DFT results

With r2SCAN meta-GGA, we obtain for hexagonal Rh₃ZrGe₂ [P6₃/mmc] a total magnetic moment per atom of 0.00 μB per atom. With HSE06 hybrid DFT, we obtain for gamma-CuI a computed smallest direct gap of 2.72 eV. Experimentally, it has a band gap of 2.95 eV (sphalerite, 298 K, direct).